crystal & symmetry & case & method & result \\
\hline
Sr2LaRh & R3m & (11-20) surface, 10.4 Å film & r²SCAN+SOC & work function φ 2.49 eV \\
VMo2 & Cmcm & (110) surface, 12.0 Å film & HSE06 & calculated E_g 0.00 eV \\